DFT results

Compound & System & Theory & Remark & Initial-state O 1s binding-energy shift (relative to its element's mean in the defect-free film) [eV] & Initial-state O 1s binding-energy shift (relative to the same atom without the defect) [eV] \\
\hline
amorphous InGaZnO_x (In/Ga/Zn molar ratio 3/2/1) & O atom (bonded to 1 In, 1 Ga and 2 Zn; 3.29 Å from the defect) at an O vacancy holding one H (charge +1; as H on metal; the missing O was bonded to 2 In, 1 Ga and 1 Zn; nearest metals Ga at 1.9 Å, Zn at 2.1 Å, In at 2.3 Å, In at 2.7 Å and In at 3.2 Å) & r2SCAN & not checked against measurements; a learned potential made the glass; without the cell's charged background, about 0.2 eV higher per unit of positive charge; with the core hole its sign may differ & 0.56 & 0.05 \\
amorphous Ga-Zn oxide (Ga:Zn = 5:1) & O atom (bonded to 3 Ga; 2.52 Å from the defect) at interstitial H (charge -1; as H on metal; nearest metals Ga at 1.7 Å, Ga at 1.8 Å, Ga at 2.8 Å, Ga at 3.0 Å and Ga at 3.6 Å) & r2SCAN & not checked against measurements; a learned potential made the glass; usually not the lowest form at this charge; includes a lasting rearrangement of the glass; without the cell's charged background, about 0.2 eV higher per unit of positive charge; with the core hole its sign may differ & 0.25 & 0.14 \\
amorphous InGaZnO_x (In/Ga/Zn molar ratio 10/1/1) & O atom (bonded to 2 In and 1 Ga; 2.79 Å from the defect) at interstitial H (charge -1; as H on metal; nearest metals In at 1.7 Å, In at 2.0 Å, In at 3.1 Å, In at 3.5 Å and Ga at 3.7 Å) & r2SCAN & not checked against measurements; a learned potential made the glass; usually not the lowest form at this charge; without the cell's charged background, about 0.2 eV higher per unit of positive charge; with the core hole its sign may differ & -0.52 & -0.37 \\
amorphous In-Zn oxide (In:Zn = 1:3) & O atom (bonded to 1 In and 2 Zn; 2.77 Å from the defect) at interstitial H (charge -1; as a hydroxyl; nearest metals In at 2.4 Å, In at 2.5 Å, Zn at 2.6 Å, Zn at 2.8 Å and In at 3.0 Å) & r2SCAN & not checked against measurements; a learned potential made the glass; it may ionize in a larger cell; metals trap two of the electrons, and in HSE06 such forms are almost never as stable as charge +1; without the cell's charged background, about 0.2 eV higher per unit of positive charge; with the core hole its sign may differ & -0.50 & -0.26 \\
indium zinc oxide (amorphous, 5 In per 1 Zn) & O atom (bonded to 4 In; 3.94 Å from the defect) at an O vacancy (charge +2; the missing O was bonded to 2 In and 2 Zn; nearest metals Zn at 2.3 Å, In at 2.4 Å, In at 2.4 Å, Zn at 2.7 Å and In at 3.8 Å) & r2SCAN & not checked against measurements; a learned potential made the glass; without the cell's charged background, about 0.2 eV higher per unit of positive charge; with the core hole its sign may differ & 0.39 & 0.31 \\
amorphous InGaZnO_x (In/Ga/Zn molar ratio 5/1/6) & O atom (bonded to 2 In and 2 Zn; to 2 In and 3 Zn without the defect; 2.78 Å from the defect) at an O vacancy (charge +2; the missing O was bonded to 1 In and 2 Zn; nearest metals In at 2.2 Å, Zn at 2.7 Å, Zn at 2.8 Å, Zn at 2.8 Å and Zn at 3.0 Å) & r2SCAN & not checked against measurements; a learned potential made the glass; includes a lasting rearrangement of the glass; without the cell's charged background, about 0.2 eV higher per unit of positive charge; with the core hole its sign may differ & 0.07 & 0.01 \\
indium zinc oxide (amorphous, 1 In per 2 Zn) & O atom (bonded to 1 In and 3 Zn; 2.77 Å from the defect) at interstitial H (charge -1; as H on metal; nearest metals In at 1.9 Å, In at 2.0 Å, Zn at 2.8 Å, In at 2.9 Å and Zn at 3.1 Å) & r2SCAN & not checked against measurements; a learned potential made the glass; usually not the lowest form at this charge; without the cell's charged background, about 0.2 eV higher per unit of positive charge; with the core hole its sign may differ & -0.66 & -0.14 \\
amorphous In-Ga oxide (In:Ga = 1:2) & O atom (bonded to 2 In and 1 Ga; to 3 In and 1 Ga without the defect; 2.53 Å from the defect) at interstitial H (charge -1; as H on metal; nearest metals In at 1.7 Å, In at 2.3 Å, Ga at 3.0 Å, In at 3.1 Å and Ga at 3.1 Å) & r2SCAN & not checked against measurements; a learned potential made the glass; usually not the lowest form at this charge; without the cell's charged background, about 0.2 eV higher per unit of positive charge; with the core hole its sign may differ & -0.28 & -0.35 \\
amorphous Ga-Zn oxide (Ga:Zn = 1:2) & O atom (bonded to 1 Ga and 2 Zn; 3.01 Å from the defect) at an O vacancy (charge 0; the missing O was bonded to 1 Ga and 2 Zn; nearest metals Ga at 1.5 Å, Zn at 1.5 Å, Zn at 2.1 Å, Ga at 3.2 Å and Zn at 3.4 Å) & r2SCAN & not checked against measurements; a learned potential made the glass; with the core hole its sign may differ & -0.60 & -0.04 \\
amorphous InGaZnO_x (In/Ga/Zn molar ratio 2/3/1) & O atom (bonded to 2 Ga; 1.59 Å from the defect) at interstitial H (charge +1; as a hydroxyl; nearest metals Ga at 2.5 Å, In at 2.6 Å, Zn at 2.7 Å, In at 2.8 Å and Ga at 2.8 Å) & r2SCAN & not checked against measurements; a learned potential made the glass; without the cell's charged background, about 0.2 eV higher per unit of positive charge; with the core hole its sign may differ & -0.28 & 0.18 \\
amorphous Ga-Zn oxide (Ga:Zn = 1:5) & O atom (bonded to 1 Ga and 3 Zn; 2.79 Å from the defect) at an O vacancy holding two H (charge +2; as one H on metal and a hydroxyl; the missing O was bonded to 4 Zn; nearest metals Zn at 1.9 Å, Zn at 1.9 Å, Zn at 2.3 Å, Zn at 2.9 Å and Zn at 3.1 Å) & r2SCAN & not checked against measurements; a learned potential made the glass; without the cell's charged background, about 0.2 eV higher per unit of positive charge; with the core hole its sign may differ & 0.67 & 0.65 \\
amorphous Ga2O3 & O atom (bonded to 2 Ga; to 3 Ga without the defect; 3.00 Å from the defect) at an O vacancy holding two H (charge +2; as one H on metal and a hydroxyl; the missing O was bonded to 3 Ga; nearest metals Ga at 1.8 Å, Ga at 1.9 Å, Ga at 2.3 Å, Ga at 3.0 Å and Ga at 3.7 Å) & r2SCAN & not checked against measurements; a learned potential made the glass; without the cell's charged background, about 0.2 eV higher per unit of positive charge; with the core hole its sign may differ & -0.01 & 0.07 \\
amorphous InGaZnO_x (In/Ga/Zn molar ratio 1/1/4) & O atom (bonded to 1 In, 1 Ga and 2 Zn; 3.24 Å from the defect) at an O vacancy (charge +2; the missing O was bonded to 1 In and 3 Zn; nearest metals Zn at 1.8 Å, Zn at 2.0 Å, Zn at 2.2 Å, In at 2.4 Å and Ga at 3.5 Å) & r2SCAN & not checked against measurements; a learned potential made the glass; without the cell's charged background, about 0.2 eV higher per unit of positive charge; with the core hole its sign may differ & 0.68 & 0.18 \\
amorphous In-Ga-Zn oxide (In:Ga:Zn = 1:3:2) & O atom (bonded to 2 Ga and 1 Zn; 3.67 Å from the defect) at interstitial H (charge -1; as a hydroxyl; nearest metals Zn at 2.6 Å, Zn at 2.7 Å, Ga at 2.7 Å, In at 2.8 Å and Ga at 2.9 Å) & r2SCAN & not checked against measurements; a learned potential made the glass; metals trap two of the electrons, and in HSE06 such forms are almost never as stable as charge +1; without the cell's charged background, about 0.2 eV higher per unit of positive charge; with the core hole its sign may differ & 0.02 & 0.06 \\
indium gallium oxide (amorphous, 1 In per 1 Ga) & O atom (bonded to 3 Ga; 1.54 Å from the defect) at interstitial H (charge -1; as a hydroxyl; nearest metals Ga at 2.3 Å, Ga at 2.6 Å, In at 2.6 Å, Ga at 2.7 Å and In at 2.7 Å) & r2SCAN & not checked against measurements; a learned potential made the glass; metals trap two of the electrons, and in HSE06 such forms are almost never as stable as charge +1; includes a lasting rearrangement of the glass; without the cell's charged background, about 0.2 eV higher per unit of positive charge; with the core hole its sign may differ & 0.46 & 0.30 \\
amorphous In-Ga-Zn oxide (In:Ga:Zn = 4:2:3) & O atom (bonded to 1 Ga and 2 Zn; 3.49 Å from the defect) at an O vacancy (charge 0; the missing O was bonded to 1 In, 1 Ga and 1 Zn; nearest metals Ga at 1.7 Å, Zn at 1.9 Å, In at 2.4 Å, Zn at 3.0 Å and Zn at 3.5 Å) & r2SCAN & not checked against measurements; a learned potential made the glass; with the core hole its sign may differ & -0.98 & -0.03 \\